Computed values

Tl2AgSrCl5 in Cmc21 by r²SCAN+rVV10 -> mean atomic volume 28.1 Å^3/atom
Zn3Tl4F10 in No. 139 by r²SCAN -> mean atomic volume 15.2 Å^3/atom
HgLi2O2 in No. 139 by r²SCAN -> mean atomic volume 11.6 Å^3/atom
IrUCsO6 in No. 74 by r²SCAN -> mean atomic volume 16.8 Å^3/atom
W2RhPt5 in Amm2 by r²SCAN -> mean atomic volume 15.1 Å^3/atom
MnAg2CsCl6 in No. 2 by r²SCAN+U+rVV10 -> mean atomic volume 30.3 Å^3/atom
Ru2BaBP in No. 107 by r²SCAN -> mean atomic volume 18.8 Å^3/atom
CdPd2Dy2 in No. 127 by r²SCAN -> mean atomic volume 21.6 Å^3/atom
Rh6MgSi4 in No. 187 by r²SCAN -> mean atomic volume 14.0 Å^3/atom
C14H10Br2HgN4S2 in No. 15 by r²SCAN+rVV10 -> mean atomic volume 13.1 Å^3/atom
IrRhCr2 in No. 25 by r²SCAN -> mean atomic volume 13.5 Å^3/atom
CoMgY2O6 in No. 148 by r²SCAN+U -> mean atomic volume 10.7 Å^3/atom
C17H16N2S in No. 2 by r²SCAN+rVV10 -> mean atomic volume 9.7 Å^3/atom
CoMg2NaH8 in No. 164 by r²SCAN -> mean atomic volume 9.9 Å^3/atom
Y6ZnGe2S14 in P3 by r²SCAN -> mean atomic volume 21.2 Å^3/atom
Ag6ScSi2 in No. 123 by r²SCAN -> mean atomic volume 17.4 Å^3/atom
Rh2NiLi2O6 in No. 12 by r²SCAN+U -> mean atomic volume 10.0 Å^3/atom
OsSrF6 in No. 2 by r²SCAN -> mean atomic volume 13.0 Å^3/atom
CsNa3Hg in P21/m by r²SCAN -> mean atomic volume 43.0 Å^3/atom
U3Fr2S6 in No. 12 by r²SCAN+rVV10 -> mean atomic volume 33.2 Å^3/atom
cesium tetrachloromanganate(II) in No. 11 by r²SCAN+U+rVV10 -> mean atomic volume 33.2 Å^3/atom
ZnCaCs2F6 in No. 164 by r²SCAN -> mean atomic volume 20.2 Å^3/atom
Cu2MgSc in No. 225 by r²SCAN -> mean atomic volume 16.0 Å^3/atom
CaNi2H6 in P6/mmm by r²SCAN -> mean atomic volume 7.9 Å^3/atom
ZnAu6Sb in No. 123 by r²SCAN -> mean atomic volume 18.2 Å^3/atom
Cu2PdZr in No. 59 by r²SCAN -> mean atomic volume 14.9 Å^3/atom
HfGeSe4 in No. 36 by r²SCAN+rVV10 -> mean atomic volume 24.3 Å^3/atom
Zn6Cu5Rh in No. 65 by r²SCAN -> mean atomic volume 12.7 Å^3/atom
In7Pt2Sc in No. 139 by r²SCAN -> mean atomic volume 22.1 Å^3/atom
Sn2PdMg in No. 63 by r²SCAN -> mean atomic volume 21.6 Å^3/atom
IrRhNiTa in No. 47 by r²SCAN -> mean atomic volume 13.9 Å^3/atom
Pd2CrSi3 in No. 26 by r²SCAN -> mean atomic volume 13.7 Å^3/atom